Calculated properties

Q: What does r²SCAN give for IrAg [P4/nmm]?
A: The formation energy is 0.19 eV/atom.

Q: What does r2SCAN+rVV10 give for Re₃HSe₄ [P1̄]?
A: The volume is 20.2 Å³/atom.

Task: estimate the r²SCAN result for the strontium iron titanium nitride Sr₂FeTi₂N₅ [Immm].
Answer: largest atomic moment 2.20 μB, magnetisation 0.00 T and lead of parallel spins over the best other order -250 meV per magnetic atom

Q: What does r²SCAN give for a (111)-oriented surface of francium rubidium arsenide FrRb₂As [Fm3̄m] (remark: may be polar)?
A: The surface energy is 0.24 J/m2.

Task: estimate the the learned potential PET-MAD, at its own relaxed structure and not DFT's result for BaYBO₄ [C2/m].
Answer: volume in a learned potential, at its own relaxed structure 14.26 Å³ per atom, formation energy in a learned potential, at its own relaxed structures -3.232 eV per atom and energy above rivals in a learned potential, at its own relaxed structures 127 meV per atom

Q: What does HSE06 give for La2NiSnO6 [P21/c]?
A: The formation energy is -2.62 eV/atom.

Q: What does r²SCAN give for the chromium silver germanide CrAgGe₂ [P2₁]?
A: The volume is 17.0 Å³/atom.

Q: What does r²SCAN give for the potassium lanthanum nickel nitride KLaNiN₂ [Pnma]?
A: The volume is 19.0 Å³/atom.

Q: What does PBEsol give for the lanthanum molybdenum nitride LaMoN₃ [R3c]?
A: The shear modulus is 52 GPa and the Young's modulus is 142 GPa.

Q: What does r2SCAN+U give for the copper iron titanium oxide Cu₄FeTiO₆ [C2/m]?
A: The shear modulus is 38 GPa and the Young's modulus is 102 GPa.

Q: What does r²SCAN give for La2AlWN5 [P21/c]?
A: The volume is 15.3 Å³/atom.

Task: estimate the r2SCAN+rVV10 result for the titanium tungsten sulfide TiWS₄ [P2].
Answer: calculated band gap 0.00 eV

Q: What does r²SCAN give for the zirconium niobium tin silicide Zr₃Nb₂Sn₂Si [I4/m]?
A: The formation energy is -0.57 eV/atom.

Task: estimate the r²SCAN result for the (017) surface of Mo2MnB4 [Immm].
Answer: work function 4.52 eV

Q: What does r2SCAN+U+rVV10 give for MgFe2Si4O12 [P-1]?
A: The density is 3.29 g/cm³ and the energy above competing phases is 50 meV/atom.

Q: What does HSE06 give for the rubidium silver iron fluoride RbAgFeF₆ [I4̄m2]?
A: The volume is 16.6 Å³/atom.

Q: What does r²SCAN give for the scandium palladium boride ScPdB [Pmmm]?
A: The shear modulus is 79 GPa and the Young's modulus is 203 GPa.

Task: estimate the r²SCAN result for the scandium bismuth sulfide Sc₂BiS [R3̄m].
Answer: volume 21.9 Å³/atom

Q: What does r²SCAN give for Co4As11Te [Cm]?
A: The volume is 17.9 Å³/atom.

Task: estimate the r2SCAN+rVV10 result for Sn₂(PO₄)F [P2₁/c].
Answer: density 4.83 g/cm³, energy above competing phases -6 meV/atom and cohesive energy 4.96 eV/atom

Q: What does r2SCAN+rVV10 give for CaB₃Te [I4/mmm]?
A: The shear modulus is 28.8 GPa and the Young's modulus is 72 GPa.

Q: What does r2SCAN+rVV10 give for GeB₂Se₅ [I4₁/a]?
A: The formation energy is -0.18 eV/atom.

Task: estimate the r²SCAN result for CaCePaO₅F [Cm].
Answer: calculated band gap 2.32 eV

Q: What does r2SCAN+rVV10 give for MnCoAsF [P4mm]?
A: The net magnetic moment is 0.03 μB/atom.